First-principles data

Crystal  Symmetry  Theory  Remark  Formation energy per atom [eV/atom]
In3Al4P4As3  R3m  PBE+D3(BJ)  doubtful: it includes the strain energy of another functional's geometry  -0.32
NbCuO2S  Cc  r2SCAN  doubtful: it includes the strain energy of another functional's geometry  -1.67
CuAg2Co3  P3m1  PET-OMat-S (machine-learned potential)  -  0.26
CdZnHf4O10  Amm2  LAK  doubtful: it includes the strain energy of another functional's geometry  -3.32
Ru2BiKO6  P4/mmm  PBEsol  -  -1.19
Cu9PrMg2  P63/mmc  r2SCAN+D3(BJ)  doubtful: it includes the strain energy of another functional's geometry  -0.08
HfFePdSi2  I-4m2  PBEsol  doubtful: it includes the strain energy of another functional's geometry  -0.67
GaCu2Sr  R-3m  PET-OMat-S (machine-learned potential)  -  -0.26
Ba2MgCl6  P-3m1  PET-MAD-S 1.6 (machine-learned potential)  -  -2.57
Fe4GdB4  P42/n  PBE+U  -  -0.46
ZrCuTlN2  P-4m2  BLYP  -  -0.50
Pb2InLiO6  Pmm2  MACE-MPA-0 (machine-learned potential)  -  -1.17
WRuO5  Amm2  r2SCAN  doubtful: it includes the strain energy of another functional's geometry  -1.69
AuRbTe2  P63/mmc  r2SCAN  -  -0.32
Al6As2PSb3  P31m  PBE  -  -0.30
Mo2VCsO8  P-3m1  r2SCAN  -  -2.36